Computed values

formula; space group; case; method; result
Ru3TaTiW; P3m1; -; r2SCAN+SOC; E_form -0.27 eV atom⁻¹
RaCaPd2O6; P3m1; -; r2SCAN+D3(BJ); E_form -1.55 eV atom⁻¹
AsGaInP; R3m; -4.5% biaxial strain in the (0001) plane, other dimensions held; DFT-r2SCAN; calculated VBM–CBM gap 0.73 eV
GeLaMoO8Y; I-4; -; vdW-DF-cx; atomic volume 12.8 Å³/atom